DFT results

* ZnAl2O4 spinel [Fd-3m]: HSE06+BSE refractive index at 589 nm with excitons 1.833; vs observed: refractive index = 1.805 (spinel, at 589 nm)
* Ta4CoP [I422]: DFT-PBEsol volume 15 Å³/atom
* Sr2AuAs [Fm-3m]: DFT-PBEsol (remark: without LO-TO splitting) top optical phonon 128 cm-1
* CaMgS₂ [Cmcm]: DFT-r2SCAN (remark: doubtful) hole mass (harmonic mean over directions) 0.560 m_e